First-principles data

amorphous InGaZnO4 of low density (5.24 g/cm³), Zn atom (neighbours O at 1.94, 1.96, 1.99 and 2.12 Å; nearest metal Zn at 3.07 Å; 2.71 Å from the defect) at interstitial H (charge +1; as a hydroxyl; nearest metals In at 2.6 Å, Zn at 2.7 Å, Zn at 2.7 Å, Zn at 2.7 Å and Ga at 3.3 Å) / HSE06 ΔSCF on r²SCAN geometries (remark: not checked against measurements; a learned potential made the glass; without the cell's charged background, about 0.2 eV higher per unit of positive charge) / Zn 2p binding energy relative to the average for zinc in the defect-free film: 0.16 eV